With HSE06 on r²SCAN geometries, we obtain for an In atom (bonded to 6 O at 2.07 to 2.29 Å) in amorphous InGaZnO4 (cooled at 3 K/ps) (defect-free, quenched sample 3) (remark: such values missed their lab check, which had only other elements; a learned potential made the glass) a ¹¹⁵In NMR quadrupolar coupling parameter C_Q of 211 MHz.